Simulation summary

a collision-limit estimate on ωB97M-V//PBE0-D3(BJ) gives the gas-phase reaction TaF5(NCMe) → TaF5 + MeCN (NCMe: acetonitrile) (remark: not checked against measurements) a maximum possible log10 k∞ at 200 °C, k∞ in s⁻¹ of 7.5, a maximum possible log10 k∞ at 300 °C, k∞ in s⁻¹ of 9.3 and a maximum possible log10 k∞ at 400 °C, k∞ in s⁻¹ of 10.5.

r²SCAN+rVV10 gives the ligand transfer F* + Al(CH3)3 → CH3* + AlF(CH3)2, which hands CH3 to a top Al atom (originally bonded to 3 O and 3 F) on fluorinated α-Al2O3(0001), with 15.3 F per nm² (1.37 nm² cell) a carbon-aluminum distance in the transition-state geometry, for the bond that forms of 2.06 Å, an aluminum-fluorine distance in the transition-state geometry, for the bond that forms of 1.99 Å, an aluminum-carbon distance in the transition-state geometry, for the bond that breaks of 2.16 Å, a r‡(F-Al), shorter of two cleaved bonds of 1.76 Å, a r‡(F-Al), longer of two cleaved bonds of 2.12 Å and a lower bound on the magnitude of the transition-state imaginary frequency of 77 cm-1.

transition-state theory on rev-vdW-DF2//r²SCAN+rVV10 predicts that the reaction [C6H5N]H* + Mo(NMe2)4 → [C6H5N]Mo(NMe2)3* + HNMe2 (Mo(NMe2)4 = tetrakis(dimethylamido)molybdenum) at a full inhibitor layer of aniline (bound by aniline → C6H6N* + ½ H2; 4.5 per nm²), less one molecule per cell, on TiN (100), bare (1.78 nm² cell, gas at 10 Pa) (remark: not checked against measurements; with estimated vibrations) has a log10 of the rate constant from the adsorbed state in s⁻¹ at 250 °C of -13.0.

DFT-LDA predicts that (N + F)-doped rutile TiO2 (8-f.u. cell, O sites substituted with 1 N and 1 F) (lowest arrangement found, stress-free, space group Cm, the ideal rutile cell's axes a ≤ b, single domain at 0 K and fixed strain) (remark: the same calculation in r2SCAN+rVV10 missed its lab check; undoped rutile TiO2 comes out much too soft) has an effective k value along c over ±1 MV/cm of 133, a field-induced polarization at 1 MV/cm along c (stiffer field polarity) of 11.67 μC cm⁻², an electrostatic energy density stored under a c-axis field of 1 MV/cm in the stiffer sense of 5.58 J/cm³, an electric polarisation induced by a 1 MV/cm field in the more polarisable sense of the c axis of 11.79 μC cm⁻² and a c-axis energy storage density (ESD) at 1 MV/cm for the softer polarity of 5.67 J/cm³.

RPBE//r²SCAN+rVV10 gives the reaction Hf(TMEDA)* + 4 F* → Hf vacancy + HfF4(TMEDA)(g) (TMEDA = tetramethylethylenediamine) at a top Hf atom (originally bonded to 5 F and 1 O) on amorphous HfO2 film surface carrying 6.7 fluorine atoms per nm² (1.19 nm² cell) (remark: not checked against measurements; a state may be metastable; one patch of a glass that a learned potential made; the surface is metastable, as it has a lower form) an E_des of the etch product of 0.67 eV.

DFT (PBEsol) predicts that polar orthorhombic (Pca21) HfO2 with La on 6.25% of the cation sites and compensating vacancies on 1.56% of the O sites ((001) film at -3% biaxial strain, one quasi-random Hf30La2O63 cell, single domain, axis 1 the long one and 3 along the polarization as counted from fluorite) (remark: not checked against measurements) has an e31 of -0.71 C/m², an e32 of -1.50 C/m², an e15 of 0.05 C/m² and an e24 of 0.77 C/m².

LAK gives a W vacancy in a stack of amorphous SiO2 between W(110) electrodes with 1.8 more O per nm² (in the electrode's outer plane at interface 1, at a site bonded to 2 O + 8 W, 8.8×10¹³ per cm²) (remark: one site in one model; not checked against measurements) a formation energy at the electrode's Fermi level (against bcc W) of 1.08 eV.

rev-vdW-DF2 predicts that SiCl on the Si-terminated (110) surface of Mo3Si has a Bader net charge Q_ads of -0.21 e, a work function shift on adsorption at 1 adsorbate per 1.35 nm² of 0.22 eV and a maximum harmonic vibrational wavenumber of the adsorbate of 566 cm-1.

RPBE predicts that a single W adatom at an A step (with a square microfacet) of Al(111) (remark: the same calculation in r2SCAN+rVV10 missed its lab check on barriers; the adatom is metastable, as it's lower once it enters or rearranges the surface; it may sink or react before it hops) has an Ea for hopping on the upper terrace of 0.178 eV and a diffusion barrier for hopping along the lower step edge of 0.613 eV.

ωB97X-D3(BJ) gives gaseous C2H5⁺ (singlet, cation of: ethyl radical) a carbon–carbon distance of 1.379 Å, a smallest carbon-hydrogen bond distance of 1.088 Å and a maximum bond length d_max(C–H) of 1.315 Å.

r2SCAN meta-GGA predicts that Si substituting for Mo at the coincidence interface of tetragonal MoSi2(110) with Si-terminated 3C-SiC(111) (one antisite atom per 0.71 nm², matched at 4:9 surface cells, rotated by 0.1°, SiC strained by -2% and -2.3%) (remark: not checked against measurements; an idealized interface, with no sites tried inside the SiC) has a minimum segregation energy over all sites, relative to a substitutional site in bulk MoSi2 (negative if bound) of -3.78 eV.

r2SCAN meta-GGA gives an In atom (bonded to 6 O; to 7 O without the defect; 3.61 Å from the defect) at an O vacancy (charge 0; the missing O was bonded to 3 In and 1 Zn; nearest metals Zn at 1.8 Å, In at 1.9 Å, In at 2.1 Å, In at 2.2 Å and In at 3.6 Å) in amorphous In-Ga-Zn oxide (In:Ga:Zn = 2:1:1) (remark: not checked against measurements; a learned potential made the glass; includes a lasting rearrangement of the glass; with the core hole its sign may differ) an initial-state contribution to the In 1s binding energy shift from the average over In atoms in the defect-free film of -0.46 eV and an In 1s binding energy shift in the initial-state approximation, relative to the same atom without the defect of -0.23 eV.

optB88-vdW//r²SCAN+rVV10 predicts that the reaction Mo(cht)(CO)3 → Mo(cht)(CO)2* + CO* (Mo(cht)(CO)3 = tricarbonyl(cycloheptatriene)molybdenum) at a full inhibitor layer of trimethoxy(propyl)silane (bound by Si(nPr)(OMe)3 → SiC5H13O2* + CH2O* + ½ H2; 2.0 per nm²) on bare W(110) surface (1.48 nm² cell) (remark: not checked against measurements; the inhibitors move aside, over an unknown barrier) has an adsorbed-product state energy with respect to the isolated reactants of -0.84 eV.

r²SCAN+rVV10 predicts that atomic F adsorbed on Ir(111), with a quarter layer of O in fcc hollows (2×2) (coverage 0.98 per nm²) (remark: not checked against measurements) has an Ead (negative values indicate attraction to the surface) of -3.64 eV and an adsorption energy relative to ½ F2 of -2.78 eV.

HSE06 hybrid DFT predicts that an N DB with three Ga back bonds near the Si3N4/(1-100) GaN interface (1.0 Å into the GaN from interface 2, total charge 0, reaction: N• + H2 → N-H + H) (remark: one path at one site in one model; the start was held apart, and is no minimum; not checked against measurements) has an energy change from the isolated neutral dangling bond and gaseous H2 to the initial state of 1.06 eV.

CCSD(T)//ωB97X-D3(BJ) predicts that the gas-phase dissociation CFI2 → CI2 + F (remark: not checked against measurements) has an energy required to break the bond at T = 0 K of 4.17 eV.

HSE06 + Boltzmann transport with a constant relaxation time gives triclinic CsHg intermetallic in P-1, #2 (r2SCAN structure, axes a < b < c) (remark: the same calculation in r2SCAN missed its lab check on Hall coefficients for a constant mean free path; the mean Hall coefficient's sign depends on the scattering that is assumed) a direction-averaged initial slope dρ_H/dB of the ordinary Hall resistivity at 295 K (negative if electron-like) of -3.13 ×10⁻¹⁰ m³/C.

ωB97M-V//ωB97X-D3(BJ) predicts that the gas-phase dissociation AlH2F⁺ → AlHF + H⁺ (remark: not checked against measurements) has a 0 K dissociation energy of 6.05 eV.

r2SCAN meta-GGA gives an O atom (bonded to 1 Ga and 3 Zn; 3.99 Å from the defect) at an O vacancy holding one H (charge -1; as H on metal; the missing O was bonded to 1 In, 1 Ga and 2 Zn; nearest metals Zn at 2.0 Å, In at 2.1 Å, Zn at 2.3 Å, Ga at 2.4 Å and Zn at 2.9 Å) in amorphous oxide with a metal composition of In:Ga:Zn = 5:1:6 (remark: such values missed their lab check; a learned potential made the glass; it may ionize in a larger cell; metals trap two of the electrons, and in HSE06 such forms are almost never as stable as charge +1) a nuclear quadrupole coupling constant C_Q of ¹⁷O of 4.58 MHz and an EFG asymmetry parameter η of 0.28.

r2SCAN meta-GGA gives an O atom (bonded to 2 In and 2 Zn; 3.62 Å from the defect) at an O vacancy (charge 0; the missing O was bonded to 4 In; nearest metals In at 1.8 Å, In at 2.0 Å, In at 2.8 Å, In at 2.8 Å and In at 3.7 Å) in non-crystalline In-Zn oxide of metal composition In:Zn = 5:1 (remark: not checked against measurements; a learned potential made the glass; the structure isn't a minimum in HSE06; it may ionize in a larger cell; includes a lasting rearrangement of the glass; with the core hole its sign may differ) an initial-state contribution to the O 1s binding energy shift from the average over O atoms in the defect-free film of 0.12 eV and an O 1s binding energy shift in the initial-state approximation, relative to the same atom without the defect of -0.26 eV.

r²SCAN + SOC + Boltzmann transport with a constant mean free path gives Heusler Ag2InLi in Fm-3m, #225 (r2SCAN structure) (remark: the same calculation in r2SCAN missed its lab check) an apparent charge-carrier density from the modulus of the mean Hall constant at 295 K of 9.63 ×10²² cm⁻³ and a Hall mobility at 295 K divided by the mean free path in nm of 0.679 cm² V⁻¹ s⁻¹.

rev-vdW-DF2//r²SCAN+rVV10 gives the reaction O-Si(nPr)(OMe)2* + H2O → O-Si(OH)(OMe)2* + C3H8 (co-reactant's ligand exchange; following O-H* + Si(nPr)(OMe)3 → O-Si(nPr)(OMe)2* + MeOH; the grafted Si is bonded to one O of the surface) on alpha-cristobalite SiO2 (101) surface, single silanol coverage 4.9 /nm² (1.63 nm² cell) (remark: not checked against measurements) an adsorption energy prior to reaction, negative for binding of -0.57 eV, an energy of the separated products relative to the separated reactants of -0.98 eV, a reaction energy from separated reactants to separated products, best site found of -1.04 eV, a reaction energy ΔE, separated reactants → adsorbed products (before desorption) of -1.24 eV and a ΔE_des of the gaseous product of 0.25 eV.

CCSD(T)//ωB97X-D3(BJ) predicts that the gas-phase ion-pair dissociation e⁻ + CoFCl → CoF⁺ + Cl⁻ + e⁻ (remark: not checked against measurements) has a thermodynamic threshold energy at 0 K of 9.49 eV.

r²SCAN+rVV10//rev-vdW-DF2 predicts that the reaction CH3C(CH2)CH3* → CH3C(CH)CH3* + H* on Mo/N-terminated β-Mo2N(001) (remark: not checked against measurements) has a reaction energy for separately adsorbed reactants and products of 0.04 eV.